Computed values

Task: estimate the PBEsol result for the (110) surface of ZnTe [F-43m] (13.1 Å film) (remark: doubtful: it includes the strain energy of another functional's geometry).
Answer: surface energy 0.41 J/m²
Experiment gives it a surface energy of 0.56 J/m² ((110) face, fracture energy, fracture experiments).

Task: estimate the PBE+D3 result for a GeSiO₄(110) slab [#109] (4.3 Å film).
Answer: electron affinity 5.54 eV

Task: estimate the PBE result for NiCoAs₂ [#164].
Answer: lattice constant a 3.608 Å, lattice constant c 5.015 Å, density 7.856 g/cm³, mean distance to the nearest neighbour 2.419 Å and shortest distance between two atoms 2.406 Å

Q: What does r²SCAN give for As at the Si position (As_Si) (next to 5 Si, 3 Ta and 2 Ti) in TiTa₃Si₈ [#21] (12.5% As)?
A: The lattice constant a is 8.641 Å, the lattice constant b is 8.588 Å, the lattice constant c is 4.776 Å, the mean distance from the doped site to its 10 nearest neighbours is 2.751 Å and the change in volume per atom is 2.731 %.